formula & symmetry & case & theory & result & experimental value \\
\hline
In6Ga4Te25 & I-4 & - & r2SCAN+rVV10 & density 5.95 g cm⁻³; energy relative to the most stable decomposition products 5 meV/atom; energy of cohesion 2.88 eV atom⁻¹ & - \\
alpha-stannous tungstate & - & - & DFT-r2SCAN & magnetic moment per atom 0.00 μ_B/atom & - \\
titania & #150 & (11-21) face & DFT-r2SCAN & γ_surf 1.04 J/m^2 & TiO2 (rutile, P42/mnm): mean surface energy = 2.2 J/m² (surface enthalpy) \\
Mn5FeAs4 & P-4m2 & - & DFT-r2SCAN & density 5.26 g cm⁻³; energy relative to the most stable decomposition products 93 meV/atom; energy of cohesion 3.53 eV atom⁻¹; DOS(E_F) 0.23 per eV per atom & - \\
K11Bi5O12 & P1 & - & r2SCAN+rVV10 & highest ²⁰⁹Bi NQR frequency 336.4 MHz & - \\
PbTi3O7 & #11 & - & DFT-HSE06 & E_f -2.79 eV atom⁻¹ & - \\
Cu2Ti3Nb2O12 & #5 & - & DFT-HSE06 & static ε_r 21.2 & - \\
MgZn3O4 & P-43m & temperature: 300, mass of: Mg, mass: 65.4 & Boltzmann equation in r2SCAN, with Mg's mass set to 65.4 & off-diagonal share of the phonon thermal conductivity at 300 K from r2SCAN Boltzmann transport with one atomic species assigned a different mass 1.36 %; four-phonon contribution to the total scattering rate of heat-carrying phonons at 300 K with one element's mass modified (BTE, r2SCAN) 10.2 %; phonon MFP at 50% κ_L accumulation at 300 K from the r2SCAN BTE with the atomic mass of one element modified 120.5 nm; lattice thermal conductivity along the a axis at 300 K from the Boltzmann transport equation in r2SCAN with the atomic mass of one element changed 47.69 W/mK; phonon thermal conductivity along the b axis at T = 300 K from r²SCAN Boltzmann transport calculations with the mass of one atomic species modified 47.69 W/mK; κ_ph ∥ c (300 K, phonon BTE, DFT-r2SCAN, modified mass for one element) 47.69 W/mK & - \\